* Sn2PtNi in P-3m1, on the lattice of NiPtBi2: r2SCAN density of states within about 0.2 eV of the Fermi level 0.473 states/eV per atom, mean Fermi velocity 8.081 10⁵ m/s
* Zn2AuMgSe4 in I-42m: r2SCAN+SOC density of states within about 0.2 eV of the Fermi level 0.610 states/eV per atom
* SnZr3O in Pm-3m: AM05+SOC density of states within about 0.2 eV of the Fermi level 1.420 states/eV per atom
* Mo2N in R-3m, at 4 GPa: LDA density of states within about 0.2 eV of the Fermi level 0.550 states/eV per atom, mean Fermi velocity 4.286 10⁵ m/s
* SnMoSSe3 in P3m1, at 1.5 GPa: LDA density of states within about 0.2 eV of the Fermi level 0.298 states/eV per atom
* ZrSnSe3Te in P3m1: LDA density of states within about 0.2 eV of the Fermi level 0.164 states/eV per atom
* rock-salt ZrN in Fm-3m, +1.2% uniaxial strain along [001]: HSEsol density of states within about 0.2 eV of the Fermi level 0.275 states/eV per atom, mean Fermi velocity 12.06 10⁵ m/s, energy relative to the unstrained cell 3.155 meV/atom, uniaxial stress, positive in tension 6.867 GPa
* TaMoGe2Si2 in C2/m: r2SCAN density of states within about 0.2 eV of the Fermi level 0.265 states/eV per atom, Drude plasma energy (mean over directions) 4.119 eV, resistivity times mean free path, ρλ (mean over directions) 18.09 10⁻¹⁶ Ω m²
* Ru5V in Cmmm, on the lattice of VNi5: r2SCAN density of states within about 0.2 eV of the Fermi level 0.775 states/eV per atom
* Al4YSr in F-43m, -0.5% biaxial strain in the (110) plane: LDA density of states within about 0.2 eV of the Fermi level 0.562 states/eV per atom, energy relative to the unstrained cell 0.469 meV/atom, mean in-plane stress, positive in tension -0.811 GPa
* PdCoAs in F-43m, on the lattice of RuPdAs: SOGGA density of states within about 0.2 eV of the Fermi level 0.883 states/eV per atom, mean Fermi velocity 2.928 10⁵ m/s, largest spin moment on one atom 0.000 μB
* Al3Co4Ge in P4/mmm, -3% biaxial strain in the (001) plane, other dimensions held: PBEsol density of states within about 0.2 eV of the Fermi level 0.482 states/eV per atom, spin polarisation near the Fermi level 12.47 %, largest spin moment on one atom 0.492 μB, energy relative to the unstrained cell 29.53 meV/atom, mean in-plane stress, positive in tension -15.01 GPa